Calculated properties

Formula & Method & Shortest adsorbate-to-substrate H–W bond distance [Å] & H–H bond distance in the adsorbate [Å] \\
\hline
H$_2$ adsorbate on W(110) & rev-vdW-DF2 & 1.89 & 0.89 \\